Simulation summary

- Ba₆IrGa intermetallic [Pm]: DFT-r2SCAN formation energy -0.20 eV/atom
- TlCuAmSe3 [Cmcm]: r²SCAN+rVV10 Tl 6s PDOS at EF (states/eV/Tl atom) 0.071, Tl 6p PDOS at EF (states/eV/Tl atom) 0.057, Cu 3d PDOS at EF (states/eV/Cu atom) 0.31, Am 6d PDOS at EF (states/eV/Am atom) 0.098, Am 5f PDOS at EF (states/eV/Am atom) 1.17, Se 4p PDOS at EF (states/eV/Se atom) 0.37